A defect pair of a boron vacancy and a nitrogen vacancy in c-boron nitride (charge -2, atom: B with 4 N at 1.47 to 1.62 Å, 2.5 Å from the defect) was studied in HSE06 ΔSCF on r2SCAN geometries (remark: such values missed their lab check, which had only other elements), where its ΔBE(B 1s) vs. defect-free bulk equals -1.81 eV.
A B atom (bonded to 3 Cl, and to O of the surface) of intact adsorbed BCl3 on α-cristobalite SiO2(101) with 2.4 OSiMe3 and 2.4 OH per nm² (coverage 0.61 per nm²) was studied in PBEsol ΔSCF on r2SCAN+rVV10 geometries (remark: not checked against measurements; one of several forms of this termination; at best metastable, as a reacted form is lower), where its ΔE_B(B 1s) relative to B bound to 3 Cl in BCl₃(g) equals -1.66 eV.
B on Si's site next to interstitial Cu in diamond cubic Si (Fd-3m) (charge 0, atom: B with 4 Si at 2.06 to 2.16 Å and 1 Cu at 2.10 Å, part of the defect) was studied in r2SCAN ΔSCF (remark: such values missed their lab check, which had only other elements; one k-point can split like atoms by about 0.3 eV), where its B 1s XPS chemical shift vs. B on the Si site (q = -1) equals 0.85 eV, its initial-state contribution to the B 1s core-level shift relative to substitutional B on the Si site in charge state -1 equals 0.90 eV and its final-state component of the B 1s CLS (vs. B_Si with q = -1) equals -0.05 eV.